First-principles data

MACE-MPA-0 (machine-learned potential) gives ordered ZnSn0.5Si0.5N2 in Pmn2_1 a bulk modulus B of 157 GPa.